First-principles data

When V segregant at the Ta-terminated Cu(111)/WC-type TaN(0001) coincidence interface (one solute atom per 0.66 nm², matched at 4:3 surface cells, rotated by 30°, TaN strained by -0.6% and -0.6%) is calculated with r2SCAN (remark: not checked against measurements; an idealized interface, with no sites tried inside the TaN; the host has moments that may be an artifact; the conductor would break within itself first), the free-surface segregation energy of a solute from a substitutional site in bulk Cu to the Cu fracture surface (negative if bound) is -0.01 eV.

When interfacial Zr at coincident Cu(111)/Ti(0001) (one solute atom per 0.66 nm², matched at 4:3 surface cells, rotated by 30°, Ti strained by -0.6% and -0.6%) is calculated with r2SCAN (remark: not checked against measurements; an idealized interface, with no sites tried inside the Ti; the conductor would break within itself first), the free-surface segregation energy of a solute from a substitutional site in bulk Cu to the Cu fracture surface (negative if bound) is -0.36 eV.